{"compound": "Sc5In2N7", "space_group": "C2/m", "system": "C2/m order with 48% unlike pairs", "method": "r2SCAN+rVV10", "remark": "doubtful: it includes the strain energy of another functional's geometry", "total energy with respect to the C2/m configuration with 38% unlike-atom pairs [meV per atom]": 6.168}